DFT results

8-formula-unit BaTiO3 perovskite supercell with 6 Sn substituted for Ti, one SQS supercell relaxed to zero stress, P4mm symmetry, a_pc ≤ b_pc ≤ c_pc, monodomain, fixed-strain response at T = 0 K | PBEsol (remark: not checked against measurements) | dielectric constant along b between fields of ±1 MV/cm 29.4 | induced dielectric polarization P_ind (E ∥ b, 1 MV/cm) 2.51 μC/cm² | energy stored per unit volume in a 1 MV/cm field parallel to b 1.25 J/cm³
(Mg, La) co-substituted perovskite CaTiO3 (1 Mg on Ti sites and 2 La on Ca sites per 8 formula units), lowest-energy configuration found, zero stress, space group P1, pseudocubic axes a ≤ b ≤ c, single-domain response at 0 K and constant strain | LDA (remark: the same calculation in r2SCAN+rVV10 missed its lab check; the perovskite cell's tilts and polarity may come from its cation order; functionals disagree on how polar it is; the cell is polar, so this may be a frozen ferroelectric's response; r2SCAN+rVV10 overestimates undoped CaTiO3's permittivity) | effective dielectric constant along the a axis over a ±1 MV/cm field range 103 | a-axis polarisation induced by a field of 1 MV/cm in the less polarisable sense 8.98 μC/cm² | energy storage density at 1 MV/cm along the a axis, in the stiffer sense 4.16 J/cm³ | change in a-axis polarization from 0 to 1 MV/cm for the field polarity with the larger response 9.10 μC/cm² | energy storage density at 1 MV/cm along the a axis, in the softer sense 4.17 J/cm³
KTaO3 crystallized in a perovskite lattice, (001)-oriented film under -1% biaxial strain, space group P4mm, pseudocubic axes with a ≤ b, single domain, 0 K, constant strain | PBEsol (remark: the same calculation in r2SCAN+rVV10 missed its lab check; functionals disagree on how polar it is; seems to include a switch that may be irreversible; the cell is polar, so this may be a frozen ferroelectric's response; the soft mode is very sensitive to the pseudopotentials) | out-of-plane ε_r between E = −1 and +1 MV/cm 233 | electric-field-induced polarisation at 1 MV/cm along the stiffer of the two film-normal directions 5.26 μC/cm² | capacitive energy density at 1 MV/cm (E ⊥ film plane, stiffer bias direction) 2.31 J/cm³
rutile TiO2 with 2 La for Ti and 1 O vacancy in 8 formula units, lowest arrangement found, (110) film at 0% biaxial strain, space group P1, the ideal rutile cell's axes a ≤ b, single domain at 0 K and fixed strain | LDA (remark: the same calculation in r2SCAN+rVV10 missed its lab check; the rutile cell is partly reconstructed; for one orientation of the dopants; undoped rutile TiO2 comes out much too soft) | out-of-plane ε_r between E = −1 and +1 MV/cm 13.4 | out-of-plane induced polarization at 1 MV/cm 1.10 μC/cm² | energy-storage density W at 1 MV/cm normal to the film 0.55 J/cm³
rutile TiO2 with 2 Al for Ti and 1 O vacancy in 16 formula units, lowest arrangement found, (001) film at -2% biaxial strain, space group Fmm2, the ideal rutile cell's axes a ≤ b, single domain at 0 K and fixed strain | r²SCAN+rVV10 with PBEsol's Born charges and ε∞ (remark: this method missed its lab check; the rutile cell can't hold a distortion that may lower it; functionals disagree on whether it's polar; the cell is polar, so this may be a frozen ferroelectric's response; undoped rutile TiO2 comes out much too soft) | out-of-plane ε_r between E = −1 and +1 MV/cm 191 | out-of-plane induced polarization at 1 MV/cm 16.86 μC/cm² | energy-storage density W at 1 MV/cm normal to the film 6.79 J/cm³
Ga-substituted rutile TiO2 (8-f.u. supercell, 2 Ga_Ti, 1 oxygen vacancy), coherent (110) epitaxy on IrO2, most stable of the configurations tested, P1, ideal rutile setting with a ≤ b, single-domain state at 0 K, strain held fixed | LDA (remark: the same calculation in r2SCAN+rVV10 missed its lab check; for one orientation of the dopants; the cell is polar, so this may be a frozen ferroelectric's response; undoped rutile TiO2 comes out much too soft) | out-of-plane ε_r between E = −1 and +1 MV/cm 78.4 | electric-field-induced polarisation at 1 MV/cm along the stiffer of the two film-normal directions 5.58 μC/cm² | capacitive energy density at 1 MV/cm (E ⊥ film plane, stiffer bias direction) 2.68 J/cm³
CaHfO3 crystallized in a perovskite lattice, (111)-oriented film under +2% biaxial strain, space group P21/c, pseudocubic axes with a ≤ b ≤ c, single domain, 0 K, constant strain | LDA (remark: not checked against measurements) | out-of-plane ε_r between E = −1 and +1 MV/cm 32.3 | out-of-plane induced polarization at 1 MV/cm 2.77 μC/cm² | energy-storage density W at 1 MV/cm normal to the film 1.39 J/cm³
periodic stack of TiO2 and SnO2 (001) layers sharing one rutile lattice, 3 and 3 cation planes in turn, stress-free, space group Amm2, the ideal rutile cell's axes a ≤ b, single domain at 0 K and fixed strain | PBEsol (remark: the same calculation in r2SCAN+rVV10 missed its lab check; the cell is polar, so this may be a frozen ferroelectric's response; undoped rutile TiO2 comes out much too soft) | relative permittivity perpendicular to the layers, evaluated between ±1 MV/cm 25.7 | polarization change ΔP_⊥ under 1 MV/cm applied normal to the layers 2.19 μC/cm² | dielectric energy density under a field of 1 MV/cm applied normal to the layers 1.09 J/cm³
Ruddlesden-Popper phase Sr2TiO4 with 1 Ca substituted for Sr in a cell of 4 formula units, stress-free, space group Cm, the ideal Ruddlesden-Popper cell's axes a ≤ b, single domain at 0 K and fixed strain | PBEsol (remark: the same calculation in r2SCAN+rVV10 missed its lab check; the cell is polar, so this may be a frozen ferroelectric's response) | effective dielectric constant along the a axis over a ±1 MV/cm field range 79.6 | P_ind along a at 1 MV/cm 6.96 μC/cm² | volumetric energy density on charging to 1 MV cm⁻¹ along a 3.37 J/cm³
perovskite SrTiO3 with 1 Si for Ti in 4 formula units, stress-free, space group P4/m, pseudocubic axes a ≤ b ≤ c, single domain at 0 K and fixed strain | PBEsol (remark: the same calculation in r2SCAN+rVV10 missed its lab check; omits the quantum motion that keeps real SrTiO3 non-polar) | dielectric constant along b between fields of ±1 MV/cm 112 | induced dielectric polarization P_ind (E ∥ b, 1 MV/cm) 9.82 μC/cm² | energy stored per unit volume in a 1 MV/cm field parallel to b 4.42 J/cm³
TiO2 with a rutile-type crystal structure, (001) film clamped to the lattice of MoO2, space group I-4, the ideal rutile cell's axes a ≤ b, single domain at 0 K and fixed strain | r²SCAN+rVV10 with PBEsol's Born charges and ε∞ (remark: this method missed its lab check; undoped rutile TiO2 comes out much too soft) | out-of-plane ε_r between E = −1 and +1 MV/cm 88.6 | out-of-plane induced polarization at 1 MV/cm 7.76 μC/cm² | energy-storage density W at 1 MV/cm normal to the film 3.85 J/cm³
(Bi, Ta) co-doped anatase TiO2 (1 Bi_Ti + 1 Ta_Ti in 8 f.u.), energetically most favorable arrangement found, stress-free cell (P1), referred to ideal anatase axes with a ≤ b, mechanically clamped single-domain response at 0 K | LDA (remark: the same calculation in r2SCAN+rVV10 missed its lab check; the cell is polar, so this may be a frozen ferroelectric's response) | effective dielectric constant along the a axis over a ±1 MV/cm field range 44.9 | a-axis polarisation induced by a field of 1 MV/cm in the less polarisable sense 3.82 μC/cm² | energy storage density at 1 MV/cm along the a axis, in the stiffer sense 1.89 J/cm³ | change in a-axis polarization from 0 to 1 MV/cm for the field polarity with the larger response 3.95 μC/cm² | energy storage density at 1 MV/cm along the a axis, in the softer sense 1.98 J/cm³
Ti-site co-substituted SrTiO3 perovskite (1 Mg + 2 Nb, 4-f.u. cell), lowest-energy configuration found, zero stress, space group P1, pseudocubic axes a ≤ b ≤ c, single-domain response at 0 K and constant strain | PBEsol (remark: the same calculation in r2SCAN+rVV10 missed its lab check; functionals disagree on how polar it is; seems to include a switch that may be irreversible; the cell is polar, so this may be a frozen ferroelectric's response; omits the quantum motion that keeps real SrTiO3 non-polar) | effective dielectric constant along the a axis over a ±1 MV/cm field range 143 | a-axis polarisation induced by a field of 1 MV/cm in the less polarisable sense 9.16 μC/cm² | energy storage density at 1 MV/cm along the a axis, in the stiffer sense 3.27 J/cm³ | change in a-axis polarization from 0 to 1 MV/cm for the field polarity with the larger response 16.06 μC/cm² | energy storage density at 1 MV/cm along the a axis, in the softer sense 3.62 J/cm³
rutile cell of 16 TiO2 formula units with substitution of 1 Al for Ti and 1 Cl for O, stress-free monoclinic cell (Cm), most stable ordering examined, axes of the rutile prototype with a ≤ b, constant-strain values for one domain at 0 K | r²SCAN+rVV10 with PBEsol's Born charges and ε∞ (remark: this method missed its lab check; the rutile cell can't hold a distortion that may lower it; the cell is polar, so this may be a frozen ferroelectric's response; undoped rutile TiO2 comes out much too soft) | effective dielectric constant along the c axis over a ±1 MV/cm field range 247 | field-induced polarization at 1 MV/cm along c (stiffer field polarity) 21.59 μC/cm² | energy storage density at 1 MV/cm in the stiffer direction along the c axis 8.91 J/cm³ | electric polarisation induced by a 1 MV/cm field in the more polarisable sense of the c axis 21.98 μC/cm² | volumetric energy density stored on charging to 1 MV/cm along c with the softer bias polarity 9.01 J/cm³
Ba2ZrO4 member of the Ruddlesden-Popper homologous series, monodomain P42/ncm phase under (001) epitaxial strain of 0%, referred to ideal Ruddlesden-Popper axes a ≤ b, fixed-strain response at 0 K | LDA (remark: not checked against measurements; functionals give different space groups) | out-of-plane ε_r between E = −1 and +1 MV/cm 19.7 | out-of-plane induced polarization at 1 MV/cm 1.66 μC/cm² | energy-storage density W at 1 MV/cm normal to the film 0.83 J/cm³
rutile TiO2 supercell (8 formula units) with 4 Te substituting for Ti, one quasi-random cell, stress-free, space group P1, the ideal rutile cell's axes a ≤ b, single domain at 0 K and fixed strain | r²SCAN+rVV10 with PBEsol's Born charges and ε∞ (remark: this method missed its lab check; functionals give different forms of the rutile cell; the cell is polar, so this may be a frozen ferroelectric's response; undoped rutile TiO2 comes out much too soft) | effective dielectric constant along the c axis over a ±1 MV/cm field range 36.8 | field-induced polarization at 1 MV/cm along c (stiffer field polarity) 3.08 μC/cm² | energy storage density at 1 MV/cm in the stiffer direction along the c axis 1.51 J/cm³ | electric polarisation induced by a 1 MV/cm field in the more polarisable sense of the c axis 3.27 μC/cm² | volumetric energy density stored on charging to 1 MV/cm along c with the softer bias polarity 1.66 J/cm³
rutile TiO2 supercell (8 formula units) with 1 Sn substituting for Ti, (110) film biaxially strained by -2%, C2/m structure, indexed on the parent rutile cell with a ≤ b, single domain, clamped at constant strain, 0 K | PBEsol (remark: the same calculation in r2SCAN+rVV10 missed its lab check; undoped rutile TiO2 comes out much too soft) | out-of-plane ε_r between E = −1 and +1 MV/cm 85.3 | out-of-plane induced polarization at 1 MV/cm 7.46 μC/cm² | energy-storage density W at 1 MV/cm normal to the film 3.92 J/cm³
anatase TiO2 with 1 N for O and 1 F for O in 16 formula units, lowest arrangement found, stress-free, space group Pmm2, the ideal anatase cell's axes a ≤ b, single domain at 0 K and fixed strain | PBEsol (remark: the same calculation in r2SCAN+rVV10 missed its lab check) | dielectric constant along b between fields of ±1 MV/cm 62.8 | induced dielectric polarization P_ind (E ∥ b, 1 MV/cm) 5.48 μC/cm² | energy stored per unit volume in a 1 MV/cm field parallel to b 2.72 J/cm³
anatase TiO2:Ca (1 Ca replacing Ti, 1 O vacancy, 16-formula-unit cell), lowest arrangement found, stress-free, space group Pm, the ideal anatase cell's axes a ≤ b, single domain at 0 K and fixed strain | r²SCAN+rVV10 with PBEsol's Born charges and ε∞ (remark: this method missed its lab check; functionals give different space groups; the cell is polar, so this may be a frozen ferroelectric's response) | effective dielectric constant along the a axis over a ±1 MV/cm field range 52.7 | P_ind along a at 1 MV/cm 4.58 μC/cm² | volumetric energy density on charging to 1 MV cm⁻¹ along a 2.26 J/cm³
rocksalt MgO with 4 Mg replaced by Be in a supercell of 16 formula units, one quasi-random cell, (001) film at 0% biaxial strain, space group P1, pseudocubic axes a ≤ b, single domain at 0 K and fixed strain | r²SCAN+rVV10 with PBEsol's Born charges and ε∞ (remark: not checked against measurements; r2SCAN+rVV10 misses the rise in permittivity seen in real (Be,Mg)O films) | out-of-plane ε_r between E = −1 and +1 MV/cm 9.91 | electric-field-induced polarisation at 1 MV/cm along the stiffer of the two film-normal directions 0.79 μC/cm² | capacitive energy density at 1 MV/cm (E ⊥ film plane, stiffer bias direction) 0.39 J/cm³
Ruddlesden-Popper phase Sr3Ti2O7 with 2 Sn substituted for Ti in a cell of 2 formula units, lowest arrangement found, stress-free, space group P21/m, the ideal Ruddlesden-Popper cell's axes a ≤ b, single domain at 0 K and fixed strain | PBEsol (remark: the same calculation in r2SCAN+rVV10 missed its lab check) | dielectric constant along b between fields of ±1 MV/cm 32.3 | induced dielectric polarization P_ind (E ∥ b, 1 MV/cm) 2.77 μC/cm² | energy stored per unit volume in a 1 MV/cm field parallel to b 1.38 J/cm³
B-substituted rutile TiO2 (8-f.u. supercell, 2 B_Ti, 1 oxygen vacancy), stress-free P1 phase, most stable arrangement tested, ideal rutile frame with a ≤ b, single-domain state at fixed strain and 0 K | r²SCAN+rVV10 with PBEsol's Born charges and ε∞ (remark: this method missed its lab check; the rutile cell is probably only metastable; the cell is polar, so this may be a frozen ferroelectric's response; undoped rutile TiO2 comes out much too soft) | effective dielectric constant along the c axis over a ±1 MV/cm field range 40.8 | field-induced polarization at 1 MV/cm along c (stiffer field polarity) 3.47 μC/cm² | energy storage density at 1 MV/cm in the stiffer direction along the c axis 1.71 J/cm³ | electric polarisation induced by a 1 MV/cm field in the more polarisable sense of the c axis 3.58 μC/cm² | volumetric energy density stored on charging to 1 MV/cm along c with the softer bias polarity 1.79 J/cm³
8-formula-unit SrTiO3 perovskite supercell with 1 C substituted for Ti, stress-free, space group P1, pseudocubic axes a ≤ b ≤ c, single domain at 0 K and fixed strain | PBEsol (remark: the same calculation in r2SCAN+rVV10 missed its lab check; the cell is polar, so this may be a frozen ferroelectric's response; omits the quantum motion that keeps real SrTiO3 non-polar) | effective dielectric constant along the a axis over a ±1 MV/cm field range 114 | a-axis polarisation induced by a field of 1 MV/cm in the less polarisable sense 8.59 μC/cm² | energy storage density at 1 MV/cm along the a axis, in the stiffer sense 3.81 J/cm³ | change in a-axis polarization from 0 to 1 MV/cm for the field polarity with the larger response 11.43 μC/cm² | energy storage density at 1 MV/cm along the a axis, in the softer sense 4.98 J/cm³
Ruddlesden-Popper phase Sr3Ti2O7 with 2 Ca substituted for Sr in a cell of 2 formula units, lowest arrangement found, stress-free, space group Cc, the ideal Ruddlesden-Popper cell's axes a ≤ b, single domain at 0 K and fixed strain | r²SCAN+rVV10 with PBEsol's Born charges and ε∞ (remark: this method missed its lab check; the cell is polar, so this may be a frozen ferroelectric's response) | dielectric constant along b between fields of ±1 MV/cm 90.3 | b-axis induced polarization at E = 1 MV/cm (stiffer bias polarity) 6.57 μC/cm² | energy storage density at 1 MV/cm along b, in the stiffer direction 3.11 J/cm³ | ΔP_b from 0 to 1 MV/cm (E ∥ b, softer sense) 9.24 μC/cm² | energy stored per unit volume in a 1 MV/cm field along the softer of the ±b directions 4.97 J/cm³